We ran DFT-PBEsol on BaRh2Si9 (C2/c, no. 15) and found that its mass per unit volume is 4.83 g cm⁻³ and its ΔE vs. competing phases is -51 meV atom⁻¹.
When Ge2SiO6 (Ibam, no. 72) is calculated with DFT-r2SCAN, the mass per unit volume is 3.30 g cm⁻³, the ΔE vs. competing phases is 76 meV atom⁻¹ and the atomisation energy per atom is 5.42 eV/atom.
We ran DFT-r2SCAN on Na3ReN3 (P21/c, no. 14) and found that its mass per unit volume is 4.69 g cm⁻³, its ΔE vs. competing phases is -14 meV atom⁻¹ and its atomisation energy per atom is 4.06 eV/atom.
When YCu5Sn (Pnma) is calculated with DFT-r2SCAN, the mass per unit volume is 8.20 g cm⁻³, the ΔE vs. competing phases is 26 meV atom⁻¹, the atomisation energy per atom is 4.10 eV/atom and the density of states at the Fermi level is 0.20 per eV per atom.
We ran r²SCAN+rVV10 on La2RhSi (Amm2, no. 38) and found that its mass per unit volume is 6.87 g cm⁻³, its ΔE vs. competing phases is 48 meV atom⁻¹, its atomisation energy per atom is 5.56 eV/atom and its density of states at the Fermi level is 1.01 per eV per atom.
We ran DFT-r2SCAN on ZnSiAsP (I212121, no. 24) and found that its mass per unit volume is 4.11 g cm⁻³, its ΔE vs. competing phases is 8 meV atom⁻¹ and its atomisation energy per atom is 3.43 eV/atom.
When ordered In0.75Al0.25P (P-43m, no. 215) is calculated with r²SCAN+rVV10, the mass per unit volume is 4.27 g cm⁻³, the ΔE vs. competing phases is 9 meV atom⁻¹ and the atomisation energy per atom is 3.67 eV/atom.
When Ga2Al4O9 (C2/m) is calculated with DFT-r2SCAN, the mass per unit volume is 4.48 g cm⁻³, the ΔE vs. competing phases is 12 meV atom⁻¹ and the atomisation energy per atom is 5.92 eV/atom.
When ZnSc2O4 (Fd-3m) is calculated with DFT-r2SCAN, the mass per unit volume is 4.38 g cm⁻³, the ΔE vs. competing phases is 41 meV atom⁻¹ and the atomisation energy per atom is 6.17 eV/atom.
We ran DFT-r2SCAN on Sc3AlO6 (R-3, no. 148) and found that its mass per unit volume is 3.90 g cm⁻³, its ΔE vs. competing phases is -1 meV atom⁻¹ and its atomisation energy per atom is 6.99 eV/atom.
When HoRhO3 (Pnma, no. 62) is calculated with DFT-r2SCAN, the mass per unit volume is 9.30 g cm⁻³ and the ΔE vs. competing phases is -48 meV atom⁻¹.
When Zn7Pt(O2)8 (R-3, no. 148) is calculated with r²SCANh, the mass per unit volume is 6.39 g cm⁻³ and the ΔE vs. competing phases is 350 meV atom⁻¹.
When Pt2B (Pnnm, no. 58) is calculated with DFT-r2SCAN, the mass per unit volume is 16.95 g cm⁻³, the ΔE vs. competing phases is -42 meV atom⁻¹, the atomisation energy per atom is 6.14 eV/atom and the density of states at the Fermi level is 0.20 per eV per atom.
When ordered RbSe0.5S0.5 (P31m, no. 157) is calculated with r²SCAN+rVV10, the mass per unit volume is 3.26 g cm⁻³, the ΔE vs. competing phases is 14 meV atom⁻¹ and the atomisation energy per atom is 2.96 eV/atom.
When Mg31PdGe16 (I-43m, no. 217) is calculated with B3LYP, the mass per unit volume is 3.20 g cm⁻³ and the ΔE vs. competing phases is 26 meV atom⁻¹.
We ran DFT-r2SCAN on CdSb2Se4 (C2/m) and found that its mass per unit volume is 5.60 g cm⁻³, its ΔE vs. competing phases is 16 meV atom⁻¹ and its atomisation energy per atom is 2.73 eV/atom.
We ran r²SCAN+rVV10 on Hf2CoIn (C2/m, no. 12) and found that its mass per unit volume is 11.58 g cm⁻³, its ΔE vs. competing phases is 59 meV atom⁻¹, its atomisation energy per atom is 5.55 eV/atom and its density of states at the Fermi level is 0.77 per eV per atom.
When RbYSe2 (P63/mmc, no. 194) is calculated with DFT-r2SCAN, the mass per unit volume is 4.49 g cm⁻³, the ΔE vs. competing phases is -159 meV atom⁻¹ and the atomisation energy per atom is 4.52 eV/atom.
We ran DFT-r2SCAN on Li2Y2B2TeO10 (P21/c) and found that its mass per unit volume is 4.32 g cm⁻³, its ΔE vs. competing phases is 39 meV atom⁻¹ and its atomisation energy per atom is 5.86 eV/atom.
When BaTa6O16 (Amm2, no. 38) is calculated with DFT-r2SCAN, the mass per unit volume is 8.14 g cm⁻³, the ΔE vs. competing phases is 7 meV atom⁻¹ and the atomisation energy per atom is 7.30 eV/atom.
When Pb3Zr2TiO9 (P3m1, no. 156) is calculated with DFT-r2SCAN, the mass per unit volume is 7.92 g cm⁻³, the ΔE vs. competing phases is 36 meV atom⁻¹ and the atomisation energy per atom is 5.98 eV/atom.
When NdBrF2 (P21/m) is calculated with r²SCAN+rVV10, the mass per unit volume is 5.88 g cm⁻³ and the ΔE vs. competing phases is 30 meV atom⁻¹.
When CaNi2Si (P63/mmc) is calculated with r²SCAN+rVV10, the mass per unit volume is 4.66 g cm⁻³, the ΔE vs. competing phases is -19 meV atom⁻¹, the atomisation energy per atom is 4.74 eV/atom and the density of states at the Fermi level is 0.54 per eV per atom.
When scheelite-type sodium neodymium double tungstate (I-4, no. 82) is calculated with DFT-HSE06, the mass per unit volume is 6.77 g cm⁻³ and the ΔE vs. competing phases is -18 meV atom⁻¹.